Formula & Space group & System & Theory & Relative energy vs. the R3m ordering with 20% heteroatomic pairs [meV atom⁻¹] \\
\hline
W2S3Se & R3m & 5% unlike-species pairs, R3m ordering & PET-OMAD-S+D3(BJ) (machine-learned potential) & 2.219 \\
Pb4SSe2Te & R3m & 10% unlike-species pairs, R3m ordering & r²SCAN & 0.554 \\
ScIn2Al2N5 & R3m & 10% unlike-species pairs, R3m ordering & GGA-PBEsol & -3.899 \\
Mg2HgZnS4 & R3m & 30% unlike-species pairs, R3m ordering & PET-OMat-S (machine-learned potential) & 0.009 \\